Simulation summary

| formula | space group | theory | average spin moment m_s per Pd site including the moments it induces [μ_B] | average spin moment m_s per Pt site including the moments it induces [μ_B] |
|---|---|---|---|---|
| AgPd₂Pt | R3̄m | r²SCAN | 0.22 | 0.27 |